DD-PBE0 on HSE06 geometries run on GaInO4Zn (space group P2/m, No. 10), F_i–Mg_Zn, Ga and Zn ordered in rows, charge 0, spin 1/2, about C1 symmetry, nucleus: Zn with 5 O at 1.96 to 2.08 Å, 2.08 Å from the atom with the most spin (remark: a lower, rearranged state exists) finished: ⁶⁷Zn electric quadrupole coupling e²qQ/h = -13.5 MHz, Voronoi spin population of the atom = 0.000 electrons